{"compound": "LiFe2F7", "space_group": "P21/c", "method": "r2SCAN+U", "max. atomic moment [Bohr magnetons]": 4.08, "volume magnetization μ0M [T]": 0.00, "energy change from FM to the most stable non-FM ordering [meV per magnetic atom]": -91}